Q: What does rVV10 give for B1 lead(II) selenide (strained +6.75% in shear between [110] and [001]) (remark: without LO-TO splitting)?
A: The ω_max(Γ) is 55 cm^-1.
Measurements on unstrained PbSe (Fm-3m) find a zone-centre TO phonon of 44 cm⁻¹ (300 K).

Task: estimate the r2SCANh result for lutetium orthoaluminate (#11).
Answer: computed E_gap 5.6 eV

Q: What does DD-r2SCANH give for SrMg2Se3 (#71) (in the CaMg2Se3 lattice)?
A: The computed E_gap is 3.7 eV.

Task: estimate the HSE result for CuSc2ZrO (P4/mmm).
Answer: B_0 122 GPa